Computed values

When an O atom (bonded to 3 In; 3.28 Å from the defect) at interstitial H (charge -1; as a hydroxyl; nearest metals Zn at 2.4 Å, Zn at 2.4 Å, Zn at 2.5 Å, Zn at 2.5 Å and Ga at 2.6 Å) in low-density amorphous InGaZnO4 (4.75 g/cm³) is calculated with LAK on r2SCAN geometries (remark: such values missed their lab check; a learned potential made the glass; it may ionize in a larger cell; metals trap two of the electrons, and in HSE06 such forms are almost never as stable as charge +1), the C_Q (e²qQ/h) of ¹⁷O is 3.60 MHz.